Calculated properties

DFT (PBEsol) predicts that the F_O defect (next to 3 Mg and 1 Zn) in orthorhombic ordered Mg0.5Zn0.5O in Pmc2_1 (1/16 substitution) has a substitution energy of 0.44 eV.

HSE06 hybrid DFT predicts that Ga substituting for Si (site 8 of 10) in SnSi5 in P1 (1 in 30) (remark: doubtful: it includes the strain energy of another functional's geometry) has a substitution energy of 0.52 eV.

PET-OMAD-S (machine-learned potential) gives the Br_Te defect (site 2 of 7) in trigonal HfPd3Te7Se in P3m1 (1/21 substitution) (remark: doubtful: it includes the strain energy of another functional's geometry) a substitution energy of -0.27 eV.

r2SCAN+rVV10 gives the Ge_Sb defect in rhombohedral BaRh2Sb in R-3m (1/8 substitution) a substitution energy of 0.34 eV.

DFT (PBEsol) gives Re substituting for Ta in D022 TaAl3 in I4/mmm (1 in 9) a substitution energy of 0.93 eV.

vdW-DF-C09 gives Hg substituting for Al in Mg4AlSn in P4/mmm (1 in 4) (remark: doubtful: it includes the strain energy of another functional's geometry) a substitution energy of -1.30 eV.

SCAN predicts that the N_C defect (site 2 of 5) in monoclinic ordered Sn0.2Si0.8C in Cm (1/15 substitution) (remark: doubtful: it includes the strain energy of another functional's geometry) has a substitution energy of -0.19 eV.

MACE-MPA-0 (machine-learned potential) predicts that Ir substituting for Rh (site 1 of 2) in Rh2CoAl4 in P4/mmm (1 in 8) has a substitution energy of 0.03 eV.

TM gives Bi substituting for Y in AlB2-type YB2 in P6/mmm (1 in 8) (remark: doubtful: it includes the strain energy of another functional's geometry) a substitution energy of 3.64 eV.

r2SCAN meta-GGA predicts that the Cd_In defect in antiperovskite La3InO in Pm-3m (1/8 substitution) has a substitution energy of 0.83 eV.

HSE06 hybrid DFT predicts that the Zn_Ge defect in trigonal TaGe2 in P3_212 (1/18 substitution) has a substitution energy of 0.04 eV.

r2SCAN+rVV10 predicts that Au substituting for Rh in Mg2RhSn in P63/mmc (1 in 8) has a substitution energy of 0.26 eV.

SevenNet-0 (machine-learned potential) predicts that the As_O defect in rhombohedral ScAl2CNO in R-3m (1/8 substitution) has a substitution energy of 7.65 eV.

MACE-MPA-0 (machine-learned potential) gives the Si_Al defect in trigonal In5AlN5As in P3m1 (1/4 substitution) a substitution energy of 0.65 eV.

PET-MAD-S 1.6 (machine-learned potential) gives the Ga_Zn defect in tetragonal MgAgZn2 in I4/mmm (1/16 substitution) a substitution energy of 0.12 eV.

DFT (PBEsol) gives La substituting for Y in YSnF7 in P21 (1 in 4) a substitution energy of 0.15 eV.

HSE06 hybrid DFT gives the Cd_Mg defect in cubic ordered Mg0.5Zn0.5Ag in Fm-3m (1/8 substitution) a substitution energy of 0.47 eV.

HSE06 hybrid DFT predicts that the Cu_Zn defect in monoclinic Rb4CdZnSn2 in C2/m (1/4 substitution) (remark: doubtful: it includes the strain energy of another functional's geometry) has a substitution energy of 0.89 eV.

DFT (PBEsol) gives the Ag_Mg defect in orthorhombic MgYRh in Pnma (1/8 substitution) a substitution energy of 0.19 eV.

r2SCAN meta-GGA gives the I_Se defect (site 5 of 8) in trigonal ordered Ga0.75Al0.25Se in P3m1 (1/24 substitution) (remark: doubtful: it includes the strain energy of another functional's geometry) a substitution energy of 1.98 eV.

vdW-DF-C09 predicts that Nb substituting for Zr in PbZrO3 in Imma (1 in 6) (remark: doubtful: it includes the strain energy of another functional's geometry) has a substitution energy of 2.78 eV.

DFT-LDA gives the As_N defect in rhombohedral ScZrN2 in R-3m (1/14 substitution) (remark: doubtful: it includes the strain energy of another functional's geometry) a substitution energy of 5.09 eV.

r2SCAN meta-GGA predicts that Pb substituting for Ta in Ta2N in P-31m (1 in 18) has a substitution energy of 4.92 eV.

HSE06 hybrid DFT predicts that the Ga_Si defect in tetragonal Ti2RhSi2 in P4/mbm (1/12 substitution) has a substitution energy of 0.94 eV.